First-principles data

Compound	System	Method	Remark	Effective correlation energy U (charge 0) [eV]	Effective correlation energy U (charge -1) [eV]
C vacancy (V_C) near the SiO₂/4H-SiC(112̄0) interface	4H-SiC region, 0.7 Å from interface no. 1, 4 Si in the site's first coordination shell	TASK	one site in one model; the defect moves or rebonds away from this site; includes a wider rearrangement of the stack; the same calculation in HSE06 missed its lab check	2.28	0.30